Computed values

GGA-PBEsol gives Ca2MgY (P4mm) a lowest optical-branch frequency at the BZ center (negative for an imaginary mode) of 106.3 cm⁻¹, a ρ_ph(300 K) in the ab plane of 90.84 μΩ cm, a 300 K lattice-scattering resistivity along c of 90.30 μΩ cm, an EPC constant λ of 0.593 and an electronic mean free path ℓ at 300 K of 2.574 nm.
rVV10 predicts that ordered GeS1.25Se0.75 (Pm) (cell parameters taken from Pt4S5Se3) has a lowest optical-branch frequency at the BZ center (negative for an imaginary mode) of 45.98 cm⁻¹.